- unsupported 5-cation-layer Hf0.5Zr0.5O2 (-111) slab cleaved from the monoclinic P21/c phase, alternating Hf and Zr planes, 3 HCl adsorbed per 44 Å² cell on each surface: r2SCAN+rVV10 (remark: not checked against measurements) average bond length d of surface Cl atoms with 1 cation neighbor 2.55 Å, mean net atomic charge from Bader analysis for surface chlorine bound to 1 cation -0.67 e, ⟨d_M–Cl⟩ for surface μ_2-Cl 2.56 Å, average Bader charge on surface Cl atoms bonded to 2 cations -0.65 e, ⟨d_M–O⟩ for surface μ_3-O 2.07 Å, average Bader charge on surface O atoms bonded to 3 cations -1.29 e
- slab model of the orthorhombic Pca21 ZrO2 (101) surface (free-standing, 8 cation layers), P ∥ c, 3 HCl(ads) per face, 37 Å² cell: r2SCAN+rVV10 (remark: not checked against measurements; it may have no barrier to the lower form; only metastable) mean bond length of Cl bound to 1 cation (at the polarization's positive face) 2.41 Å, mean Bader charge of Cl bound to 1 cation (at the polarization's positive face) -0.62 e, ⟨d_M–Cl⟩ for μ_3-Cl at the positive polar surface 2.76 Å, average Bader charge of 3-fold coordinated Cl on the positive polar surface -0.69 e, ⟨d_M–O⟩ for μ_3-O at the positive polar surface 2.14 Å, average Bader charge of 3-fold coordinated O on the positive polar surface -1.30 e
- free-standing wz-AlN(0001) (bulk space group P6_3mc, thickness of 6 cation layers), (2×2) surface cell of 33 Å², Cl⁻ added to the positive face and H⁺ to the negative face, 3 of each: r2SCAN+rVV10 (remark: not checked against measurements) mean bond length of Cl bound to 1 cation (at the polarization's positive face) 2.19 Å, mean Bader charge of Cl bound to 1 cation (at the polarization's positive face) -0.81 e, ⟨d_M–Cl⟩ for μ_2-Cl at the positive polar surface 2.37 Å, average Bader charge of 2-fold coordinated Cl on the positive polar surface -0.82 e, ⟨d_M–N⟩ for μ_4-N at the positive polar surface 1.90 Å, average Bader charge of 4-fold coordinated N on the positive polar surface -2.40 e